We ran optB88-vdW on intermetallic Nb2Au12ZnNi (I4/mmm) (remark: doubtful: it includes the strain energy of another functional's geometry) and found that its alloy formation enthalpy from the P4/mmm parent compounds NbAu6Ni and NbAu6Zn is -0.680 meV/atom.